First-principles data

DFT (r2SCAN) run on Sr5Sn4 (space group C2/m) finished: solar absorptance of an opaque sample = 57 %, visible transmittance T_vis at a film thickness of 10 nm = 27 %, hyperbolic window width = 0.00 eV, average imaginary part of the interband relative permittivity (800–2500 nm) = 9.0
DFT (r2SCAN) run on V5CAs3 (space group P63/mcm) finished: magnetization M = 0.00 μ_B/atom
DFT (r2SCAN) run on CrB4 (space group Immm) finished: modulus of the boron nuclear quadrupole coupling e²Qq/h = 0.943 MHz, highest zero-field quadrupole resonance frequency of the B nuclei = 0.485 MHz
DFT (r2SCAN) run on cubic CoPtZn₂ (space group Fm3̄m) finished: Co 3d PDOS per atom integrated over occupied states = 7.9, occupied Co 3d band center relative to the Fermi level = -2.08 eV, Pt 5d PDOS per atom integrated over occupied states = 9.3, occupied Pt 5d band center relative to the Fermi level = -3.72 eV, Zn 3d PDOS per atom integrated over occupied states = 10, occupied Zn 3d band center relative to the Fermi level = -7.45 eV
r²SCAN+rVV10 run on CH6LiN5O5 (space group P21/c) finished: shortest O–H distance = 0.98 Å, shortest O–N distance = 1.22 Å, shortest C–N distance = 1.32 Å, N–N nearest-neighbor distance = 1.32 Å, shortest Li–O distance = 1.91 Å
r²SCAN shifted to the HSE06 gap run on tetragonal SmMg₂H₇ (space group P4₁2₁2) finished: ordinary-ray index of refraction at a wavelength of 589 nm = 2.44, index of refraction along c at a wavelength of 589 nm = 2.48
r²SCAN+rVV10 run on tetragonal BaSnTe₂ (space group P4/mmm) finished: conduction-band effective mass parallel to the ab plane = 0.13 m₀, electron effective mass along the c axis = 0.52 m₀
hybrid DFT (HSE06) run on monoclinic Tl₂Cd₂UO₆ (space group C2/m) finished: calculated minimum direct energy gap = 2.80 eV, calculated energy gap including spin-orbit interaction = 2.61 eV, calculated Eg^dir (with SOC) = 2.68 eV